[optB88-vdW] Nb6C5N (#162), neutral N antisite on the C site (site 3 of 3), vs. pure elements, 36 atoms/cell (remark: doubtful: it includes the strain energy of another functional's geometry): defect formation energy = -1.78 eV
[MS0] HfTiSi2O8 (#21), neutral missing Hf atom, vs. pure elements, 48 atoms/cell (remark: doubtful: it includes the strain energy of another functional's geometry): defect formation energy = 15.14 eV
[PBEsol] In2GaN3 (#115), neutral missing N atom (site 1 of 3), vs. pure elements, 48 atoms/cell: defect formation energy = 1.96 eV
[SOGGA] NiAgAl2 (P4/mmm), neutral Ni-on-Ag antisite, 32-atom cell, from the pure elements (remark: doubtful): defect formation energy = -0.60 eV
[PET-OMat-S (machine-learned potential)] In2SnGeTe4 (#10), neutral Ge antisite on the In site (site 2 of 2), vs. pure elements, 32 atoms/cell: defect formation energy = 0.47 eV
[BEEF-vdW] SrMg4Zn (#51), neutral missing Sr atom, vs. pure elements, 48 atoms/cell (remark: doubtful: it includes the strain energy of another functional's geometry): defect formation energy = 1.97 eV
[PBEsol+D3(BJ)] Au3Ag2In (#187), neutral In antisite on the Ag site, vs. pure elements, 24 atoms/cell (remark: doubtful: it includes the strain energy of another functional's geometry): defect formation energy = -0.51 eV
[rVV10] ordered SnS1.2Se0.8 (#156), neutral missing S atom (site 5 of 6), vs. pure elements, 45 atoms/cell: defect formation energy = 1.23 eV
[rVV10] ZrNb2MoS8 (#44), neutral missing S atom (site 4 of 4), vs. pure elements, 24 atoms/cell: defect formation energy = 2.26 eV
[r2SCAN] V13Cr3 (#38), neutral missing vanadium atom (site 5 of 7), chromium-rich, 32 atoms/cell: defect formation energy = 3.12 eV
[SOGGA] WV3SeTe7 (R3m), neutral V vacancy (site 2 of 3), 36-atom cell, from the pure elements (remark: doubtful: it includes the strain energy of another functional's geometry): defect formation energy = 2.30 eV
[HSE06] SrY2Te4 (#10), neutral missing Y atom (site 1 of 2), vs. pure elements, 28 atoms/cell (remark: doubtful: it includes the strain energy of another functional's geometry): defect formation energy = 6.75 eV
[PET-OMAD-S (machine-learned potential)] Sr2Ir4ZnSn3 (#115), neutral missing Sr atom, vs. pure elements, 30 atoms/cell: defect formation energy = 3.57 eV
[HSE06] TaW3MoN5 (P3m1), neutral O interstitial, 40-atom cell, from the pure elements (remark: doubtful: it includes the strain energy of another functional's geometry): defect formation energy = 3.63 eV
[SOGGA] La5Pb3Sb (#193), neutral missing Pb atom, vs. pure elements, 36 atoms/cell (remark: doubtful: it includes the strain energy of another functional's geometry): defect formation energy = 2.62 eV
[HSE06] Fe6ZnInN2 (Fm-3m), neutral C interstitial, 40-atom cell, from the pure elements (remark: doubtful: it includes the strain energy of another functional's geometry): defect formation energy = 3.90 eV